{"formula": "PbRuBa₂S₆", "sg": "P4/mmm, no. 123", "case": "under 4 GPa pressure", "xc": "HSE06 hybrid DFT", "magnetic moment [μB per atom]": 0.31}